Calculated properties

## SSeW (P-6m2), under +3.6% shear between [1-100] and [0001]
LDA results
elastic strain energy: 1.525 meV/atom
τ: 0.710 GPa

## Sr2TiRuO6 (I4/m), at 20 GPa
PBEsol results
remark: without LO-TO splitting
top zone-centre optical mode: 909 cm⁻¹

## PtFe2 (Fm-3m)
TM results
magnetization M: 2.2 μB/atom

## BeMg3S4 (Cm)
HSE06+BSE results
lowest direct exciton binding energy: 0.499 eV
energy of the first bright exciton: 4.187 eV
589 nm refractive index with excitonic contributions included: 2.261

## Hg4SSe2Te (P4/mmm)
revTPSS results
formation enthalpy: 0.0 eV atom⁻¹

## Al4SSe2Te (Pm)
MACE-MPA-0+D3(BJ) (machine-learned potential) results
volume: 25 A^3/atom

## TiNbC (R3m)
HISS+SOC results
N(E) within ~0.2 eV of EF: 0.498 states/eV per atom
average Fermi velocity: 4.890 10⁵ m/s

## Ca2O3Sc (Immm)
HSE12 results
calculated bandgap: 0.0 eV

## alpha-N4Si3, under +4.5% shear between [0001] and [11-20]
PBEsol results
elastic strain energy: 8.209 meV/atom
τ: 5.560 GPa

## AsBiK2Li4 (Pmm2)
HSE06 results
remark: without LO-TO splitting
top zone-centre optical mode: 430 cm⁻¹

## N5Nb4Ta (Amm2)
PBEsol results
volume: 11 A^3/atom

## Ag2GdSi2 (I4/mmm)
r2SCAN results
volume: 19 A^3/atom

## AgBa2O6Re (Fm-3m)
r2SCAN results
formation enthalpy: -2.2 eV atom⁻¹

## Ra2AuInO4 (P4/mmm), +1.5% biaxial strain in the (110) plane
PBEsol results
remark: without LO-TO splitting
top zone-centre optical mode: 605 cm⁻¹

## Pd4Au (Immm), +1.5% biaxial strain in the (010) plane
HSEsol results
N(E) within ~0.2 eV of EF: 0.874 states/eV per atom
elastic strain energy: 1.688 meV/atom
average in-plane stress (tensile positive): 1.389 GPa

## I2SSr2 (R-3m)
PET-OMAD-S+D3(BJ) (machine-learned potential) results
incompressibility: 24 GPa

## Ni2Sc2Si (Immm), (001) plane strained biaxially by -2.25%, remaining dimensions unchanged
r2SCAN results
minimum optical phonon frequency ω_min at the Γ point (imaginary modes negative): 169.8 cm⁻¹

## RhTi2 (I4/mmm), under biaxial strain of -3.6% in the (001) plane
GW (G0W0@PBEsol) results
calculated bandgap: 0.0 eV
experiment: unstrained RhTi2 (phase not stated): band gap 0 eV (a metal, no gap)

## Mo4Nb2W3 (P-3m1), under biaxial strain of -0.5% in the (0001) plane
PET-MAD-S 1.6 (machine-learned potential) results
remark: without LO-TO splitting
top zone-centre optical mode: 222 cm⁻¹

## BeS2 (Pa-3)
r2SCAN+D3(BJ)-ATM results
εs: 21

## Hf4ZrN4 (I4/m)
r2SCAN results
formation enthalpy: -1.7 eV atom⁻¹

## Li4Ta3W3 (Amm2)
r2SCAN results
formation enthalpy: 0.5 eV atom⁻¹

## ScAlGa (Cmcm), on the lattice of ScAlSi
r2SCAN-L results
N(E) within ~0.2 eV of EF: 0.492 states/eV per atom

## AgAu5 (Cmmm), ε_[010] = -1%, uniaxial
r2SCAN results
a-axis length: 4.112 Å
lattice parameter b: 12.41 Å
lattice parameter c: 4.104 Å
density: 17.32 g/cc
avg. NN distance rNN: 2.905 Å
shortest Ag–neighbor distance in the first coordination shell: 2.905 Å